DFT results

According to LDA, a rutile TiO2 supercell (8 formula units) with 1 Ga and 1 V substituting for Ti atoms (lowest arrangement found, stress-free, space group P1, the ideal rutile cell's axes a ≤ b) (remark: not checked against measurements; the cell is polar, so this may be a frozen ferroelectric's response; undoped rutile TiO2 comes out much too soft; includes local shifts around the defects) has an ionic polarization from formal charges of 13.4 μC/cm².
According to GGA-PBEsol, TiO2 (rutile phase, 8-f.u. supercell, 1 Ti replaced with Sn) ((101) film clamped to the lattice of SnO2, space group P1, the ideal rutile cell's axes) (remark: not checked against measurements; for one orientation of the dopants; the cell is polar, so this may be a frozen ferroelectric's response; undoped rutile TiO2 comes out much too soft; includes local shifts around the defects) has an ionic polarization from formal charges of 7.4 μC/cm².
According to GGA-PBEsol, a perovskite SrTiO3 supercell of 8 formula units with 1 Sr vacancy and 1 O vacancy (lowest arrangement found, stress-free, space group Cm, pseudocubic axes a ≤ b ≤ c) (remark: not checked against measurements; functionals disagree on whether it's polar; the cell is polar, so this may be a frozen ferroelectric's response; omits the quantum motion that keeps real SrTiO3 non-polar; includes local shifts around the defects) has an ionic polarization from formal charges of 16.2 μC/cm².
According to GGA-PBEsol, oxygen-deficient Zn-doped rutile TiO2 (2 Ti-site Zn and 2 O vacancies in 8 f.u.) (lowest arrangement found, stress-free, space group P1, the ideal rutile cell's axes a ≤ b) (remark: not checked against measurements; the rutile cell is probably only metastable; the cell is polar, so this may be a frozen ferroelectric's response; undoped rutile TiO2 comes out much too soft; includes local shifts around the defects) has an ionic polarization from formal charges of 20.2 μC/cm².
According to GGA-PBEsol, perovskite SrTiO3 with 1 Mg for Sr in 8 formula units (stress-free, space group Amm2, pseudocubic axes a ≤ b ≤ c) (remark: not checked against measurements; the cell is polar, so this may be a frozen ferroelectric's response; omits the quantum motion that keeps real SrTiO3 non-polar; includes local shifts around the defects) has an ionic polarization from formal charges of 29.8 μC/cm².
According to r2SCAN+rVV10, TiO2 (anatase, 8 f.u.) with Y on 1 of the Ti sites and Cl on 1 of the O sites (lowest arrangement found, stress-free, space group Cm, the ideal anatase cell's axes a ≤ b) (remark: not checked against measurements; functionals give different space groups; the cell is polar, so this may be a frozen ferroelectric's response; includes local shifts around the defects) has an ionic polarization from formal charges of 7.2 μC/cm².
According to r2SCAN+rVV10, a (001) superlattice of perovskite SrTiO3 and BaZrO3 (2 and 2 cation planes in turn, stress-free, space group Pc, pseudocubic axes a ≤ b) (remark: not checked against measurements; the cell is polar, so this may be a frozen ferroelectric's response; omits the quantum motion that keeps real SrTiO3 non-polar) has an ionic polarization from formal charges of 19.0 μC/cm².
According to LDA, TiO2 (anatase, 16 f.u.) with Y on 1 of the Ti sites and F on 1 of the O sites (lowest arrangement found, stress-free, space group Pm, the ideal anatase cell's axes a ≤ b) (remark: not checked against measurements; the cell is polar, so this may be a frozen ferroelectric's response; its symmetry isn't settled; includes local shifts around the defects) has an ionic polarization from formal charges of 2.2 μC/cm².